monoclinic BiSnS (No. 12) by r²SCAN+rVV10 -> ⟨d⟩ from the Sn site to its 2 NNs 2.435 Å